Task: estimate the r2SCAN meta-GGA result for fluorite-type NbH2 [Fm-3m].
Answer: average E_des (full H2 desorption) 0.81 eV per molecule and theoretical gravimetric H2 release capacity 2.12 %

Task: estimate the r2SCAN meta-GGA result for elpasolite AlH6LiNa2.
Answer: average E_des (full H2 desorption) 0.88 eV per molecule and theoretical gravimetric H2 release capacity 7.04 %

Task: estimate the r2SCAN meta-GGA result for NaFeAlH6 [F-43m] (remark: the crystal is unstable).
Answer: average E_des (full H2 desorption) 0.07 eV per molecule

Q: What does r2SCAN meta-GGA give for KFeAlH6 [P312]?
A: The average E_des (full H2 desorption) is 0.51 eV per molecule and the theoretical gravimetric H2 release capacity is 4.73 %.